Computed values

HLE17 predicts that ordered TiTa<sub>0.5</sub>Nb<sub>0.5</sub>Cu<sub>4</sub> (C2/m) has an electronic density of states near the Fermi level (within about 0.4 eV) of 0.548 states/eV per atom.
DFT-r2SCAN predicts that In4Ga2N3As3 (P3m1) has an electronic density of states near the Fermi level (within about 0.4 eV) of 0.110 states/eV per atom.